| Crystal | Case | Method | Remark | Solute segregation energy from its most stable site in bulk Rh to the most favourable segregation site (negative for exothermic segregation) [eV] |
|---|---|---|---|---|
| N at the Σ5 CSL twist boundary on the (001) plane of fcc Rh | with 1.38 solute atoms per square nanometre | RPBE | the same calculation in r2SCAN missed its lab check | -0.93 |